hydroxylated wurtzite ZnO(0001) (5.6 bridging OH/nm²), C atom (in C6H15InN; bonded to 3 H and N; one of 2 alike) of the adsorbed product of the step O-H* + InMe2(dmp) → O-InMe(dmp)* + CH4 (dmp = 3-dimethylaminopropyl), adsorbed at a surface density of 0.92 × 10¹⁴ per cm² by r2SCAN ΔSCF on r2SCAN+rVV10 geometries (remark: not checked against measurements; the slab has an unscreened polarization field; the product may have lower forms) => core-level C 1s binding-energy shift (relative to C bonded to 3 H and N in gaseous InMe2(dmp)) -2.28 eV, initial-state part of the C 1s shift (relative to C bonded to 3 H and N in gaseous InMe2(dmp)) -1.13 eV, final-state (screening) part of the C 1s shift (relative to C bonded to 3 H and N in gaseous InMe2(dmp)) -1.15 eV
bare β-Ga2O3(010), C atom (in C2H6Al; bonded to 3 H and Al) of reacted AlMe3 (split into C2H6Al (on Ga and O) and CH3 (on Ga)), coverage 0.73 per nm² by r2SCAN ΔSCF on r2SCAN+rVV10 geometries (remark: not checked against measurements; the surface is metastable, as it has a lower form; other products may be lower) => ΔEB(C 1s) relative to gaseous Me3Al (reference C bound to 3 H and Al) 0.01 eV, initial-state contribution to ΔEB(C 1s), referenced to the C site with one Al and 3 H neighbors in Al(CH3)3(g) 0.95 eV, final-state part of the C 1s binding-energy shift vs. C bonded to 3 H and Al in gas-phase TMA -0.94 eV
hydroxylated α-Al2O3(0001), with 15.3 bridging OH per nm², C atom (in C4H10AlO3; bonded to 3 H and C) of the adsorbed product of the step O-AlEt2* + O3 → O-AlEt(CH2CH2-OOOH)* (earlier: AlEt3 monomer binds at O-H and loses Et as C2H6), coverage 0.73 per nm² by r2SCAN ΔSCF on r2SCAN+rVV10 geometries (remark: not checked against measurements; the product may have lower forms) => shift in carbon 1s binding energy from that of carbon bonded to 3 H and one C in the gas-phase AlEt3 monomer -1.78 eV, ΔEi of the C 1s level w.r.t. C bonded to 3 H and C in gaseous AlEt3 -0.94 eV, final-state relaxation contribution to the C 1s core-level binding-energy shift vs. gaseous AlEt3 (C bonded to 3 H and C) -0.84 eV
OH-terminated amorphous HfO2 (6.7 OH nm⁻²), C atom (in C4H10O3P; bonded to 3 H and C) of reacted BuPO3H2 (split into C4H10O3P (on Hf) and H (on O)), adsorbed at a surface density of 0.42 × 10¹⁴ per cm² by r2SCAN ΔSCF on r2SCAN+rVV10 geometries (remark: not checked against measurements; one small patch, and a learned potential made the glass; other products may be lower) => core-level C 1s binding-energy shift (relative to C bonded to 3 H and C in gaseous BuPO3H2) -1.07 eV, initial-state part of the C 1s shift (relative to C bonded to 3 H and C in gaseous BuPO3H2) -0.11 eV, final-state (screening) part of the C 1s shift (relative to C bonded to 3 H and C in gaseous BuPO3H2) -0.96 eV
(111) face of TiN with a full O adlayer, one-third H-capped, occupying the positions of the missing next N layer, C atom (in C7H18NSi, which has no bond to the surface; bonded to 3 H and Si; C-Si 1.85 Å; one of 2 alike) of reacted trimethyl(pyrrolidino)silane (turned into C7H18NSi (with H from the slab, with no bond to the surface)), adsorbed at a surface density of 1.08 × 10¹⁴ per cm² by r2SCAN ΔSCF on r2SCAN+rVV10 geometries (remark: not checked against measurements; an idealized termination; other products may be lower; the hole is probably overscreened in this small cell; a charge-transfer final state, so the main line may lie higher) => core-level C 1s binding-energy shift (relative to C bonded to 3 H and Si in gaseous SiMe3(NC4H8), after adding the adsorbate-free surface's work function) -0.24 eV
Ge(100)-(2×1) with one OH and one H coadsorbed on each dimer in a non-alternating arrangement along the row, C atom (in C9H21O3Ti; bonded to 3 H and C; one of 6 alike) of the adsorbed product of the step O-H* + Ti(OiPr)4 → O-Ti(OiPr)3* + iPrOH, adsorbed at a surface density of 0.78 × 10¹⁴ per cm² by PBEsol ΔSCF on r2SCAN+rVV10 geometries (remark: not checked against measurements; the product may have lower forms) => core-level C 1s binding-energy shift (relative to C bonded to 3 H and C in gaseous Ti(OiPr)4) -0.70 eV
amorphous Si2N2O (NH2: 1.7 nm⁻², OH: 3.4 nm⁻², NH: 3.4 nm⁻²), C atom (bonded to 3 H and O; one of 4 alike) of intact adsorbed Hf(OMe)4, adsorbed at a surface density of 0.85 × 10¹⁴ per cm² by PBEsol ΔSCF on r2SCAN+rVV10 geometries (remark: not checked against measurements; one small patch, and a learned potential made the glass; the surface is metastable, as it has a lower form) => binding-energy shift of the C 1s photoemission line relative to C attached to 3 H and one O in gaseous tetramethoxyhafnium -0.81 eV
clean Ir(111), C atom (in C2H6N; bonded to 3 H and N; one of 2 alike) of the adsorbed product of the step Ta(NMe2)5 → Ta(NMe2)4* + NMe2*, adsorbed at a surface density of 0.98 × 10¹⁴ per cm² by PBEsol ΔSCF on r2SCAN+rVV10 geometries (remark: not checked against measurements; the product may have lower forms) => C 1s binding energy plus the adsorbate-free surface's work function, minus the 1s binding energy of C bonded to 3 H and N in gas-phase Ta(NMe2)5 -0.08 eV
silanol-terminated SiO2 (α-cristobalite, (101) face) with 4.9 single ≡Si–OH sites per nm², C atom (in C5H14OSbSiTe; bonded to 2 H, O and C) of the adsorbed product of the step O-Sb(OEt)2* + Te(SiMe3)2 → O-Sb(OEt)(Te(SiMe3))* + SiMe3(OEt) (earlier: Sb(OEt)3 binds at O-H and loses OEt as EtOH), adsorbed at a surface density of 0.61 × 10¹⁴ per cm² by r2SCAN ΔSCF on r2SCAN+rVV10 geometries (remark: not checked against measurements; the product may have lower forms; less sure, as electrons probably drifted into a level that the hole pulls down) => core-level C 1s binding-energy shift (relative to C bonded to 2 H, O and C in gaseous Sb(OEt)3) 0.13 eV, final-state (screening) part of the C 1s shift (relative to C bonded to 2 H, O and C in gaseous Sb(OEt)3) -0.60 eV
adsorbate-free (100) surface of Si0.5Ge0.5 with p(2×2)-ordered tilted dimers, C atom (bonded to 3 H and Si; one of 3 alike) of intact adsorbed SiMe3Cl, adsorbed at a surface density of 0.82 × 10¹⁴ per cm² by r2SCAN ΔSCF on r2SCAN+rVV10 geometries (remark: not checked against measurements; one random arrangement of the alloy; at best metastable, as a reacted form is lower) => C 1s XPS chemical shift vs. C bonded to 3 H and one Si in gas-phase TMCS -0.43 eV, ground-state (initial-state) contribution to the C 1s binding-energy shift relative to C bonded to 3 H and Si in gaseous SiMe3Cl 1.11 eV, final-state (screening) part of the C 1s shift relative to C bonded to 3 H and Si in gaseous SiMe3Cl -1.54 eV
Pt(111), with a quarter layer of O in fcc hollows (2×2), C atom (in C5H5; bonded to H and 2 C, and to Pt of the surface; one of 3 alike) of the adsorbed product of the step RuCp2 → Ru(C5H5)* + C5H5*, coverage 0.94 per nm² by PBEsol ΔSCF on r2SCAN+rVV10 geometries (remark: not checked against measurements; the program warned about the relaxation's electronic state; the product may have lower forms) => C 1s core-level shift relative to C bonded to H, 2 C and Ru in gas-phase RuCp2 (adsorbate-free surface's work function added) -0.49 eV
bare m-ZrO2(-111) surface, C atom (bonded to H and 2 C; one of 3 alike) of intact adsorbed pyridine, adsorbed at a surface density of 0.75 × 10¹⁴ per cm² by r2SCAN ΔSCF on r2SCAN+rVV10 geometries (remark: not checked against measurements) => C 1s core-level shift with respect to C with H and 2 C neighbors in free pyridine, mean over 3 such atoms 0.01 eV, initial-state part of the C 1s shift (relative to C bonded to H and 2 C in gaseous pyridine, a mean over 3 such atoms) 1.14 eV, final-state (screening) part of the C 1s shift (relative to C bonded to H and 2 C in gaseous pyridine, a mean over 3 such atoms) -1.13 eV
bare Mo(110), C atom (bonded to 3 H and C; one of 6 alike) of intact adsorbed Mo(NtBu)2(NMe2)2, coverage 0.65 per nm² by r2SCAN ΔSCF on r2SCAN+rVV10 geometries (remark: not checked against measurements; at best metastable, as a reacted form is lower) => core-level C 1s binding-energy shift (relative to C bonded to 3 H and C in gaseous Mo(NtBu)2(NMe2)2, after adding the adsorbate-free surface's work function) -0.56 eV, initial-state part of the C 1s shift (relative to C bonded to 3 H and C in gaseous Mo(NtBu)2(NMe2)2, after adding the adsorbate-free surface's work function) 1.34 eV, final-state (screening) part of the C 1s shift (relative to C bonded to 3 H and C in gaseous Mo(NtBu)2(NMe2)2, after adding the adsorbate-free surface's work function) -1.90 eV
bare (10-10) face of AlN, C atom (bonded to 3 H and Pt; C-Pt 2.05 Å; one of 2 alike) of adsorbed Pt(MeCp)Me3 (with a ligand detached from its metal), adsorbed at a surface density of 1.08 × 10¹⁴ per cm² by HSE06 ΔSCF on r2SCAN+rVV10 geometries (remark: not checked against measurements; partly dissociated, with a bond stretched by over 18%) => core-level C 1s binding-energy shift (relative to C bonded to 3 H and Pt in gaseous Pt(MeCp)Me3) -0.22 eV
clean Pd(111), C atom (bonded to O and 2 C, and to Pd of the surface; C-O 1.34 Å, C-C 1.43 to 1.49 Å, C-surface Pd 2.23 Å) of intact adsorbed acetylacetone (enol), adsorbed at a surface density of 0.95 × 10¹⁴ per cm² by r2SCAN ΔSCF on r2SCAN+rVV10 geometries (remark: not checked against measurements) => core-level C 1s binding-energy shift (relative to C bonded to O and 2 C in gaseous Hacac, 1.31, 1.38 and 1.49 Å from its heavy neighbours, after adding the adsorbate-free surface's work function) -1.77 eV, initial-state part of the C 1s shift (relative to C bonded to O and 2 C in gaseous Hacac, 1.31, 1.38 and 1.49 Å from its heavy neighbours, after adding the adsorbate-free surface's work function) 1.46 eV, final-state (screening) part of the C 1s shift (relative to C bonded to O and 2 C in gaseous Hacac, 1.31, 1.38 and 1.49 Å from its heavy neighbours, after adding the adsorbate-free surface's work function) -3.23 eV
4H-SiC in P63mc, Si on C's site next to Si on C's site, 4H polytype, charge 0, on the C site with 4 Si at 1.89 Å and the C site with 4 Si at 1.88 to 1.90 Å, atom: C with 4 Si at 1.86 to 1.89 Å, 5.4 Å from the defect by HSE06 ΔSCF on r2SCAN geometries (remark: such values missed their lab check) => C 1s core-level shift relative to the same site in the perfect crystal -0.13 eV, C 1s core-level shift with respect to the site-averaged pristine bulk value -0.11 eV
nitrided 4H-SiC/SiO2 stack with (0001) and (000-1) interfaces, C atom (bonded to 4 Si at 1.86 to 1.92 Å; 2.4 Å from the defect's centre; 3.3 Å into the 4H-SiC from the interface at the C face (000-1) of 4H-SiC) at interstitial H (charge -1; 2.1 Å into the 4H-SiC from the interface at the C face (000-1) of 4H-SiC) in a stack by r2SCAN ΔSCF on HSE06 geometries (remark: atoms' shifts narrowly missed their lab check; one small model of the interface) => C 1s BE shift (reference: mean peak position inside defect-free 4H-SiC) -0.43 eV
bare (110) face of RuAl, C atom (bonded to H and 2 C, and to 2 Ru of the surface) of intact adsorbed CoCp2, adsorbed at a surface density of 1.00 × 10¹⁴ per cm² by RPBE ΔSCF on r2SCAN+rVV10 geometries (remark: not checked against measurements; partly dissociated, with a bond stretched by over 18%; may be in another magnetic state; at best metastable, as a reacted form is lower) => EB(C 1s) + Φ(adsorbate-free surface) − EB(C 1s of C bonded to 4 H in gas-phase CH4) -1.48 eV
bare zinc-blende ZnS(110), C atom (bonded to O and 2 C; one of 2 alike) of intact adsorbed acetylacetone (enol), adsorbed at a surface density of 0.82 × 10¹⁴ per cm² by PBEsol ΔSCF on r2SCAN+rVV10 geometries (remark: not checked against measurements; less sure, as electrons probably drifted into a level that the hole pulls down) => C 1s CLS relative to the C bonded to O and 2 C in gas-phase acetylacetone (Hacac), with C–O bond 1.25 Å and C–C bonds 1.43 to 1.50 Å -0.10 eV
clean W(110), C atom (in C8H10O2Ru; bonded to 3 C and Ru; one of 2 alike) of the adsorbed product of the step Ru(dmbd)(CO)3 → Ru(dmbd)(CO)2* + CO* (dmbd = 2,3-dimethylbutadiene), adsorbed at a surface density of 0.88 × 10¹⁴ per cm² by RPBE ΔSCF on r2SCAN+rVV10 geometries (remark: not checked against measurements; the product may have lower forms; a charge-transfer final state, so the main line may lie higher) => core-level C 1s binding-energy shift (relative to C bonded to 3 C and Ru in gaseous Ru(dmbd)(CO)3, after adding the adsorbate-free surface's work function) -1.49 eV
bare Cu(111), C atom (bonded to 3 H and O; one of 3 alike) of intact adsorbed Si(nPr)(OMe)3, coverage 0.67 per nm² by PBEsol ΔSCF on r2SCAN+rVV10 geometries (remark: not checked against measurements) => core-level C 1s binding-energy shift (relative to C bonded to 3 H and O in gaseous Si(nPr)(OMe)3, a mean over 3 such atoms, after adding the adsorbate-free surface's work function) -0.80 eV
β-Si3N4(0001) slab with 6.0 F and 6.0 NH per nm² on its surface, C atom (bonded to 3 H and C; one of 2 alike) of intact adsorbed AlMe2(OiPr), adsorbed at a surface density of 0.67 × 10¹⁴ per cm² by r2SCAN ΔSCF on r2SCAN+rVV10 geometries (remark: not checked against measurements; at best metastable, as a reacted form is lower) => C 1s core-level shift with respect to C bound to 3 H and one C in gas-phase dimethylaluminum isopropoxide (DMAI) -0.79 eV, initial-state part of the C 1s shift (relative to C bonded to 3 H and C in gaseous AlMe2(OiPr)) -0.03 eV, final-state (screening) contribution to the C 1s core-level binding-energy shift relative to C bonded to 3 H and C in gaseous AlMe2(OiPr) -0.76 eV
bare Ta(110), C atom (bonded to O and Mo; one of 2 alike) of intact adsorbed Mo(CO)6, coverage 0.81 per nm² by r2SCAN ΔSCF on r2SCAN+rVV10 geometries (remark: not checked against measurements) => C 1s core-level shift (work function of the adsorbate-free surface added) with respect to C bound to O and Mo in gaseous molybdenum hexacarbonyl -2.72 eV, initial-state part of the C 1s shift (relative to C bonded to O and Mo in gaseous hexacarbonylmolybdenum, after adding the adsorbate-free surface's work function) -0.20 eV, final-state (screening) part of the C 1s shift (relative to C bonded to O and Mo in gaseous hexacarbonylmolybdenum, after adding the adsorbate-free surface's work function) -2.52 eV
Ru(0001) with a quarter monolayer of atomic oxygen adsorbed at hcp hollows in a (2×2) arrangement, C atom (in C8H20N2Si; bonded to 3 H and C; C-C 1.53 Å; one of 5 alike) of reacted SiH2(NHtBu)2 (split into C8H20N2Si (on O and Ru) and 2 × H (on Ru)), adsorbed at a surface density of 0.57 × 10¹⁴ per cm² by PBEsol ΔSCF on r2SCAN+rVV10 geometries (remark: not checked against measurements; other products may be lower) => core-level C 1s binding-energy shift (relative to C bonded to 3 H and C in gaseous SiH2(NHtBu)2, after adding the adsorbate-free surface's work function) -0.38 eV
bare bixbyite In2O3(111), C atom (bonded to 3 H and N; one of 8 alike) of intact adsorbed Hf(NMe2)4, coverage 0.56 per nm² by PBEsol ΔSCF on r2SCAN+rVV10 geometries (remark: not checked against measurements) => core-level C 1s binding-energy shift relative to C bonded to 3 H and N in gaseous Hf(NMe2)4, a mean over 8 such atoms -0.09 eV
OH-terminated amorphous InGaZnO4 (6.9 OH nm⁻²), C atom (bonded to 3 H and C; one of 2 alike) of intact adsorbed iPrOH, adsorbed at a surface density of 0.86 × 10¹⁴ per cm² by HSE06 ΔSCF on r2SCAN+rVV10 geometries (remark: not checked against measurements; one small patch, and a learned potential made the glass; the surface is metastable, as it has a lower form) => C 1s core-level shift (CLS) relative to C bonded to 3 H and C in gas-phase iPrOH, averaged over 2 such atoms -0.43 eV
surface-hydroxylated anatase TiO2(001) (4.7 OH_t/nm²), C atom (in C6H16N2Ti; bonded to 3 H and N; 2.3 Å above the adsorbate-free surface's top heavy atom) of the adsorbed product of the step O-H* + O-Ti(NEtMe)3* → (O)2Ti(NEtMe)2* + HNEtMe (earlier: Ti(NEtMe)4 binds at O-H and loses NEtMe as HNEtMe), adsorbed at a surface density of 0.78 × 10¹⁴ per cm² by PBEsol ΔSCF on r2SCAN+rVV10 geometries (remark: not checked against measurements; the real surface's full reconstruction is left out; the product may have lower forms) => core-level C 1s binding-energy shift (relative to C bonded to 3 H and N in gaseous Ti(NEtMe)4, a mean over 4 such atoms) 0.29 eV
bare (111) face of Cu2O, C atom (bonded to H and 2 C) of intact adsorbed acetylacetone (enol), adsorbed at a surface density of 0.81 × 10¹⁴ per cm² by HSE06 ΔSCF on r2SCAN+rVV10 geometries (remark: not checked against measurements; another termination may be more stable; the surface is metastable, as it has a lower form; includes a rearrangement of the slab; less sure, as electrons probably drifted into a level that the hole pulls down) => C 1s core-level shift (CLS) referenced to the C with H and 2 C as bonded neighbors in an isolated Hacac molecule 0.13 eV
2×1-reconstructed Si(100) slab with both atoms of every dimer singly H-terminated, C atom (in C5H12CuNO; bonded to 3 H and C) of the adsorbed product of the step Si-H* + Cu(dmap)2 → Si-Cu(dmap)* + Hdmap (dmap = 1-dimethylamino-2-propoxo), adsorbed at a surface density of 0.85 × 10¹⁴ per cm² by PBEsol ΔSCF on r2SCAN+rVV10 geometries (remark: not checked against measurements; the product may have lower forms) => carbon 1s core-electron binding energy shift (ΔCEBE) from C bonded to 4 H in gaseous CH4 -1.61 eV
clean diamond C(100)(2×1), symmetric-dimer reconstruction, C atom (in C2H3O2; bonded to 3 H and C) of reacted acetic acid (split into C2H3O2 (on C) and H (on C)), adsorbed at a surface density of 0.99 × 10¹⁴ per cm² by r2SCAN ΔSCF on r2SCAN+rVV10 geometries (remark: not checked against measurements; other products may be lower) => C 1s core-level shift (CLS) from the line of C with bonds to 3 H and to C in gas-phase AcOH -1.22 eV, initial-state C 1s binding energy shift with respect to C bound to 3 H and another C in gaseous AcOH 0.30 eV, final-state contribution to the C 1s core-level shift relative to C bonded to 3 H and C in gas-phase AcOH -1.52 eV
clean Al(111), C atom (bonded to 3 H and N; one of 4 alike) of intact adsorbed Hf(NEtMe)4, adsorbed at a surface density of 0.69 × 10¹⁴ per cm² by PBEsol ΔSCF on r2SCAN+rVV10 geometries (remark: not checked against measurements) => core-level C 1s binding-energy shift (relative to C bonded to 3 H and N in gaseous Hf(NEtMe)4, a mean over 4 such atoms, after adding the adsorbate-free surface's work function) -0.93 eV